[evGW0] trigonal Al12CaSi4O27 (P-3, #147): calculated VBM–CBM gap = 9.5 eV
[our DFT code (PBEsol)] Si: silicon with 1 As, 2 N and 1 H added, in charge state +1, structure a3607f: energy relative to the starting structure = -0.24 eV
[r2SCAN meta-GGA] tetragonal Ac2O2Te (I4/mmm, #139): ΔEf = -3.3 eV atom⁻¹
[HSE06 hybrid DFT] KCa(N3)3 (R-3m): ΔEf = 0.0 eV atom⁻¹
[r2SCAN meta-GGA] ScMg2 (P63/mmc): mass density = 2.22 g/cm3, energy relative to competing phases = 40 meV atom⁻¹, cohesive energy per atom = 2.48 eV atom⁻¹, density of states at the Fermi energy = 1.06 per eV per atom
[VASP (tuned hybrid, single points)] a hole in rutile SnO2 at strains of −2.5% and +2%: carrier self-trapping energy (Est) = 0.281 eV, hopping energy barrier ΔE_hop = 0.351 eV, photoionization energy of the trapped carrier = 1.81 eV
[DFT (PBE)] tetragonal RbNi2Se2 (rubidium nickel selenide) (I4/mmm, #139): mass density = 5.46 g/cm3, energy relative to competing phases = 62 meV atom⁻¹, cohesive energy per atom = 3.62 eV atom⁻¹, density of states at the Fermi energy = 0.98 per eV per atom
[r2SCAN+rVV10] tetragonal In2Ra3O5I2 (I4/mmm, #139): ΔEf = -2.3 eV atom⁻¹
[r2SCAN meta-GGA] tetragonal ZnAc2O4 (zinc actinium oxide) (I4/mmm, #139): mean atomic volume = 16 Å3/atom
[the study of a defect (r2SCAN+rVV10, against HSE06's band edges, with one trapped carrier's self-interaction removed)] trigonal ThSnI6 (thorium tin iodide) (P-31c, #163), Te replacing I (TeI): ΔHf of the defect at EF = E_VBM + Eg/2 in its most favorable growth limit = 0.72 eV
[BEEF-vdW] cubic intermetallic DyZrGa6 (Fm-3m, #225) (remark: 4f moments left out): total magnetic moment per atom = 0.0 Bohr magnetons per atom
[r2SCAN meta-GGA] tetragonal Ce3Ta2N6 (cerium tantalum nitride) (I4/mmm, #139): ΔEf = -1.6 eV atom⁻¹
[r2SCAN+rVV10] monoclinic Li2PdO3 (lithium palladium oxide) (C2/m, #12): total magnetic moment per atom = 0.0 Bohr magnetons per atom
[HSE06, with the vacuum from r2SCAN+rVV10] defect chalcopyrite Al2CdTe4 (I-4, #82), (100) face: electron affinity χ of the lowest-energy surface calculated with HSE06 = 3.92 eV
[VASP (PBEsol with hybrid band edges)] GaAs, doped with 10^18.1 cm⁻³ Zn, grown at 1000 °C with anion share 0 and 10^−2 bar of hydrogen, annealed at 500 °C (remark: in holes, at the solubility limit): common logarithm of the doping limit per cubic centimetre = 19.62
[r2SCAN meta-GGA] rhombohedral Mg2CuO2Cl (R-3m, #166): mean atomic volume = 14 Å3/atom
[r2SCAN meta-GGA] tetragonal ThCuP2 (thorium copper phosphide) (P4/nmm, #129), (102) face (remark: on (102), with the saddle 0.57 eV below the gas): r2SCAN NH3(g) dissociative chemisorption barrier = 0.00 eV
[r2SCAN+U] tetragonal CuMoO4 (copper(II) molybdate) (I-4, #82): ΔEf = -1.5 eV atom⁻¹ [measured: CuMoO4 (P-1): formation enthalpy = -226.6 kcal/mol, or -1.638 eV/atom]
[the learned potential PET-MAD, at its own relaxed structure and not DFT's] cubic Na2ZnF4 (sodium zinc fluoride) (Fd-3m, #227): volume V after geometry optimisation with a machine-learned force field = 12.93 Å3/atom, MLIP formation energy (MLIP-relaxed structures) = -2.805 eV atom⁻¹, ΔE_MLIP vs. competing phases (all phases MLIP-relaxed) = 38 meV atom⁻¹
[effective-mass theory with HSE06 parameters and dopant level] Si with 2×10¹³ cm⁻³ Al at +0.315% strain: binding energy = 43.9 meV
[r2SCAN+rVV10] tetragonal Rb2PdBr4 (rubidium tetrabromopalladate) (I4/mmm, #139), (301) face: surface energy γ = 0.2 J m-2
[r2SCAN meta-GGA] rhombohedral intermetallic SrPt3 (R-3m, #166): mass density = 14.49 g/cm3, energy relative to competing phases = -8 meV atom⁻¹, cohesive energy per atom = 5.49 eV atom⁻¹, density of states at the Fermi energy = 0.54 per eV per atom
[our DFT code (r2SCAN)] BP, doped with 10^19.1 cm⁻³ Be, grown at 1100 °C with anion share 0.7: log10 hole carrier concentration (cm-3) = 19.04, log10 of the compensating charge concentration in cm⁻³ = 13.03, supersaturation Δμ = 0.132 eV
[r2SCAN meta-GGA] CuAu-type InMg: ΔEf = -0.1 eV atom⁻¹